First-principles data

Co(CO)3(NO) adsorbed on Si-terminated CoSi2(111) precovered with 8.1 Cl per nm², 1.12 nm² cell / r2SCAN+rVV10//rev-vdW-DF2 (remark: the same calculation in rev-vdW-DF2 missed its lab check on clean surfaces; the surface itself rearranges) / adsorption energy E_ads (negative = bound): -0.35 eV / change in adsorption energy relative to the clean surface (positive = weaker binding): 0.11 eV
antipolar orthorhombic (Pbca) Hf0.5Zr0.5O2 with Tm on 18.8% of the cation sites and compensating vacancies on 4.69% of the O sites, stress-free, one quasi-random Hf13Zr13Tm6O61 cell / DFT (PBEsol) (remark: not checked against measurements; the polar phase is strongly distorted; a more distorted form of the stress-free antipolar phase is lower) / relative energy with respect to the ferroelectric Pca2_1 phase: -0.7 meV per formula unit